Calculated properties

At the r2SCAN+D4 level, Ca1 Cd1 O1 S1 in Pmm2, orthorhombic (remark: doubtful: it includes the strain energy of another functional's geometry) shows an energy of mixing from Ca2OS and Cd2OS in the Pmmn structure of -11.96 meV/atom. At the r2SCAN meta-GGA level, CaCd3O2S2 in Pmm2 (remark: doubtful: the cell and its end members may not have kept one structure) shows an energy of mixing from Ca2OS and Cd2OS in the Pmmn structure of -34.32 meV/atom. At the HSE06 hybrid DFT level, Ca3 Cd1 O2 S2 in Pmm2, orthorhombic (remark: doubtful: the cell and its end members may not have kept one structure) shows an energy of mixing from Ca2OS and Cd2OS in the Pmmn structure of -20.72 meV/atom.